Calculated properties

HfTeSe4 (P2/m), sheet, 2 layers / HSE06+D3(BJ) (remark: doubtful) / effective mass of electrons 0.18 mₑ
MgCd2SSe2 (Cmc21) / HISS / effective mass of electrons 0.19 mₑ
GeSe (R-3m, #166), 2D slab, 2-layer-thick film / r2SCAN+rVV10 (remark: doubtful) / effective mass of electrons 0.28 mₑ
ZrTeS4 (P2/m, #10), 2D slab, 4-layer-thick film / r2SCAN+rVV10 (remark: doubtful) / effective mass of electrons 0.39 mₑ
MgZnCdHgTe4 (I-4) / SCAN+rVV10 / effective mass of electrons 0.09 mₑ
YTeBr (Pmmn, #59) / mBEEF / effective mass of electrons 1.44 mₑ
ordered Ga0.2Al0.8P0.4As0.6 (Imm2, #44) / DFT-r2SCAN (remark: doubtful) / effective mass of electrons 0.38 mₑ
CsK2Br3 (P-3m1, #164) / DFT-r2SCAN / effective mass of electrons 0.39 mₑ